Computed values

At the PBEsol level, a (0 1 0)-oriented surface of KHS (potassium sulfhydrate) (P21/m) (film 12.2 angstroms in thickness) shows a distance between the film's outermost nuclei of 10.81 Å and a shortest distance between two atoms of 1.361 Å. At the PBE level, a (0 1 0)-oriented surface of ordered Hf0.5Zr0.5H2 (C2/m) (film 7.0 angstroms in thickness) shows a distance between the film's outermost nuclei of 5.419 Å and a shortest distance between two atoms of 1.925 Å. According to PBEsol, a (0 1 0)-oriented surface of TaVH (Cm) (film 8.0 angstroms in thickness) has a distance between the film's outermost nuclei of 6.969 Å and a shortest distance between two atoms of 1.736 Å. According to PBEsol, a (1 0 0)-oriented surface of ordered Si0.5Ge0.5O2 (P21) (film 4.4 angstroms in thickness) has a distance between the film's outermost nuclei of 2.334 Å and a shortest distance between two atoms of 1.605 Å. According to PBEsol, a (0 1 0)-oriented surface of monoclinic caustic soda (film 5.1 angstroms in thickness) has a distance between the film's outermost nuclei of 4.598 Å and a shortest distance between two atoms of 0.974 Å. At the PBE level, a (1 0 0)-oriented surface of tetragonal magnesium dihydride (film 13.5 angstroms in thickness) shows a distance between the film's outermost nuclei of 13.30 Å and a shortest distance between two atoms of 1.881 Å. According to PBEsol, a (1 1 0)-oriented surface of B2 TiZn (film 4.4 angstroms in thickness) has a distance between the film's outermost nuclei of 3.001 Å. According to r²SCAN, a (1 1 0)-oriented surface of Li4NH (lithium nitride hydride) (I41/a) (film 6.8 angstroms in thickness) has a distance between the film's outermost nuclei of 5.425 Å and a shortest distance between two atoms of 1.842 Å.